DFT results

crystal & system & theory & remark & result \\
\hline
a-InGaZnO$_{4}$ functionalized with OH at 6.9 groups/nm² & surface In atom (bonded to 4 O, and to I of the adsorbate; 0.7 Å below the adsorbate-free surface's top heavy atom) beside reacted SiH2I2 (split into SiH2 (on O), I (on Zn) and I (on In)), coverage = 0.86/nm2 & r2SCAN+rVV10 & one small patch, and a learned potential made the glass; the surface is metastable, as it has a lower form; other products may be lower & smallest bond length d(In–O) 2.05 Å; maximum In–O bond length 2.33 Å; length of the In-I bond to the adsorbed species 2.74 Å \\
amorphous SiO2 with 4.1 OH per nm² & In atom (bonded to 3 O of the surface) of the adsorbed product of the step O-H* + (O)2InMe* → (O)3In* + CH4 (earlier: InMe3 binds at O-H and loses Me as CH4, then the grafted group loses Me as CH4 to another O-H), coverage 0.69 per nm² & r2SCAN+rVV10 & one small patch, and a learned potential made the glass; the surface is metastable, as it has a lower form; the product may have lower forms & shortest In(adsorbate)–O(surface) bond length 1.99 Å; maximum bond length r$_{max}$(In–O_surf) 2.01 Å; height z (z = 0 at the top heavy atom of the adsorbate-free surface) -0.8 Å \\